DFT results

crystal  symmetry  functional  result
Ca₂Pt₂In₃Ge  Cm  r2SCAN meta-GGA  plasma frequency 4.44 eV; rms Fermi velocity 7.03 ×10⁵ m/s; resistivity times mean free path 18.4 ×10⁻¹⁶ Ω m²; lowest plasma frequency 3.94 eV; highest plasma frequency 5.09 eV; resistivity times mean free path along best axis 14.2 ×10⁻¹⁶ Ω m²
Sr6N3H2Br  P-3m1  r2SCAN meta-GGA  calculated least direct gap 2.21 eV
Ca₂NiPt₄Si₃  P4̄m2  HSE06 hybrid DFT  calculated band gap 0.00 eV
CuSbSe  P2₁3  r2SCAN meta-GGA  interband ε2 (0.5 eV) 78; interband ε2 (0.75 eV) 42; interband ε2 (1 eV) 40; interband ε2 (1.25 eV) 34; interband ε2 (1.5 eV) 28; interband ε2 (2 eV) 17